Calculated properties

Task: estimate the BEEF-vdW result for ordered RbCd0.5Zn0.5As (space group P-6m2).
Answer: polycrystalline shear modulus in the Voigt-Reuss-Hill approximation 15.67 GPa, Hill-averaged Young's modulus 38.72 GPa, single-crystal elastic constant C11 63.55 GPa, single-crystal elastic constant C12 24.78 GPa, single-crystal elastic constant C13 7.07 GPa and single-crystal elastic constant C33 33.14 GPa

Task: estimate the PET-OMAD-S (machine-learned potential) result for Mg3Zr2TiN6 (space group C2/m).
Answer: polycrystalline shear modulus in the Voigt-Reuss-Hill approximation 133.3 GPa, Hill-averaged Young's modulus 324.7 GPa, largest normal-mode wavenumber at the simulation cell's Brillouin-zone center 675.3 cm⁻¹, E_mix (ref. MgTiN2 and MgZrN2, both R-3m) 22.11 meV atom⁻¹, ν_VRH 0.218 and aggregate compressional wave velocity V_P 8.625 km s⁻¹

Task: estimate the DFT (PBEsol) result for Ba2Bi2O2Te3 (space group C2/m).
Answer: polycrystalline shear modulus in the Voigt-Reuss-Hill approximation 20.18 GPa, Hill-averaged Young's modulus 50.91 GPa, ν_VRH 0.261, aggregate compressional wave velocity V_P 2.994 km s⁻¹ and isotropic aggregate V_S 1.702 km s⁻¹

Task: estimate the PET-OMAD-S (machine-learned potential) result for ordered Ga0.25Al0.75As (space group Cm).
Answer: polycrystalline shear modulus in the Voigt-Reuss-Hill approximation 35.17 GPa, Hill-averaged Young's modulus 90.17 GPa, ν_VRH 0.282, H_V (empirical estimate) 5.310 GPa, aggregate compressional wave velocity V_P 5.323 km s⁻¹ and isotropic aggregate V_S 2.933 km s⁻¹

Task: estimate the DFT (PBEsol) result for ordered In0.2Ga0.8As (space group I-4).
Answer: polycrystalline shear modulus in the Voigt-Reuss-Hill approximation 38.96 GPa, Hill-averaged Young's modulus 97.69 GPa, single-crystal elastic constant C11 110.1 GPa, single-crystal elastic constant C12 39.78 GPa and single-crystal elastic constant C13 48.22 GPa

Q: What does PET-OMat-S (machine-learned potential) give for CoPtCu (space group Imm2)?
A: The polycrystalline shear modulus in the Voigt-Reuss-Hill approximation is 75.17 GPa, the Hill-averaged Young's modulus is 198.7 GPa, the ν_VRH is 0.322, the aggregate compressional wave velocity V_P is 4.592 km s⁻¹, the isotropic aggregate V_S is 2.355 km s⁻¹ and the Debye temperature Θ_D from the average sound velocity is 334.2 K.

Q: What does SevenNet-0 (machine-learned potential) give for ScZn2 (space group P-62m) (remark: doubtful: it relaxed to a cell whose proportions differ from the given one's by over 8%)?
A: The polycrystalline shear modulus in the Voigt-Reuss-Hill approximation is 19.70 GPa, the Hill-averaged Young's modulus is 54.56 GPa, the single-crystal elastic constant C11 is 108.8 GPa, the single-crystal elastic constant C12 is 68.69 GPa, the single-crystal elastic constant C13 is 68.23 GPa and the single-crystal elastic constant C33 is 88.20 GPa.

Q: What does MACE-MPA-0 (machine-learned potential) give for ordered LiGa0.5Al0.5O2 (space group I-4)?
A: The polycrystalline shear modulus in the Voigt-Reuss-Hill approximation is 51.67 GPa, the Hill-averaged Young's modulus is 129.7 GPa, the single-crystal elastic constant C11 is 122.7 GPa, the single-crystal elastic constant C12 is 57.20 GPa, the single-crystal elastic constant C13 is 77.46 GPa and the single-crystal elastic constant C33 is 133.5 GPa.

Q: What does MACE-MPA-0+D3(BJ) (machine-learned potential) give for In5GaAs3PSb2 (space group P1)?
A: The polycrystalline shear modulus in the Voigt-Reuss-Hill approximation is 20.85 GPa, the Hill-averaged Young's modulus is 55.60 GPa, the largest normal-mode wavenumber at the simulation cell's Brillouin-zone center is 316.7 cm⁻¹, the E_mix (ref. In5GaP4Sb2 and In5GaAs4Sb2, both C222) is -3.459 meV atom⁻¹, the ν_VRH is 0.333 and the H_V (empirical estimate) is 3.148 GPa.

Q: What does EAM (force field) give for Ta4FeCo (space group I422)?
A: The polycrystalline shear modulus in the Voigt-Reuss-Hill approximation is 49.67 GPa, the Hill-averaged Young's modulus is 134.7 GPa, the single-crystal elastic constant C11 is 223.6 GPa, the single-crystal elastic constant C12 is 169.7 GPa, the single-crystal elastic constant C13 is 114.1 GPa and the single-crystal elastic constant C33 is 188.8 GPa.

Task: estimate the PET-MAD-S 1.6 (machine-learned potential) result for ordered WSi0.5Ge1.5 (space group Amm2).
Answer: polycrystalline shear modulus in the Voigt-Reuss-Hill approximation 145.2 GPa, Hill-averaged Young's modulus 344.3 GPa, ν_VRH 0.185, aggregate compressional wave velocity V_P 5.686 km s⁻¹, isotropic aggregate V_S 3.533 km s⁻¹ and Debye temperature Θ_D from the average sound velocity 474.4 K

Task: estimate the PET-OMat-S (machine-learned potential) result for NiLi3 (space group P4/mmm).
Answer: polycrystalline shear modulus in the Voigt-Reuss-Hill approximation 8.83 GPa, Hill-averaged Young's modulus 24.11 GPa, single-crystal elastic constant C11 61.95 GPa, single-crystal elastic constant C12 8.69 GPa, single-crystal elastic constant C13 21.34 GPa and single-crystal elastic constant C33 41.19 GPa